Calculated properties

| Crystal | Method | Remark | ε_∞ | ε_s |
|---|---|---|---|---|
| Zn0.64In0.22Zr0.14O1.25 glass | r²SCAN+rVV10 | a learned potential made the glass | 4.37 | 17.0 |
| Al0.58Si0.35Ba0.07O1.64 glass | r²SCAN+rVV10 | a learned potential made the glass | 2.60 | 7.23 |
| Te0.63In0.17Sb0.12Se0.08 glass | r²SCAN+rVV10 | a learned potential made the glass | 16.3 | 40.4 |
| Zr0.5Nb0.35Ti0.15O2.17 glass | r²SCAN+rVV10 | a learned potential made the glass | 4.93 | 24.8 |
| Al0.56Zr0.39Ta0.05O1.74 glass | r²SCAN+rVV10 | a learned potential made the glass | 3.75 | 15.1 |
| amorphous In75Zn25 oxide | r²SCAN+rVV10 | a learned potential made the glass | 4.54 | 15.8 |
| Ta0.82Ti0.18O2.41 glass | r²SCAN+rVV10 | a learned potential made the glass | 4.47 | 20.3 |
| silicon zirconium oxynitride glass (Zr/(Si+Zr) = 0.13, N/(N+O) = 0.57) | r²SCAN+rVV10 | a learned potential made the glass | 3.69 | 8.60 |
| In0.88Si0.06Zn0.06O1.5 glass | r²SCAN+rVV10 | a learned potential made the glass | 4.34 | 16.0 |
| Al0.47Si0.35Ba0.18O1.59 glass | r²SCAN+rVV10 | a learned potential made the glass | 2.53 | 7.82 |
| amorphous Ti30Nb26Ta24Bi20 oxide | r²SCAN+rVV10 | a learned potential made the glass | 4.91 | 28.3 |
| silicon-carbon-hydrogen glass (46 at.% Si, 47 at.% C and 7 at.% H, mass density 2.672 g cm⁻³) | r²SCAN+rVV10 | a learned potential made the glass | 7.49 | 11.9 |